Calculated properties

Within r²SCAN, the Mössbauer hyperfine parameters of 197Au in IrAuZn₂ (P4/mmm) is found to have an Au Mössbauer ΔEQ of -2.15 mm/s, a principal EFG component Vzz at the Au site of -20.2 ×10²¹ V/m² and an EFG asymmetry parameter η at the Au site of 0.00.
Within r2SCAN+rVV10 and r2SCAN, K2NiF4-type Rb₂CdCl₄ is found to have a polaron mass for electrons of 2.1 m0.
SrAuSn (P6̄m2) was studied in r²SCAN, where its magnitude of the Au quadrupole coupling constant equals 605 MHz and its Au NQR frequency ν_NQR (highest line) equals 302 MHz.
V₃MoO₆ (R3) was studied in r2SCAN+U, where its S_vib at 50 K equals 5 J/(mol K).
PtF₄ (Fdd2) was studied in r²SCAN, where its polaron mass for electrons equals 9.0 m0.
Tl₂Ni(SeO₃)₂ (C2/m) was studied in HSE06, where its computed VBM–CBM gap equals 2.68 eV.
Sr₂AuO₃ (Immm) was studied in r²SCAN, where its magnitude of the Au quadrupole coupling constant equals 521 MHz and its Au NQR frequency ν_NQR (highest line) equals 263 MHz.
V₅CAs₃ (P6₃/mcm) was studied in r²SCAN, where its TCW equals 171 K.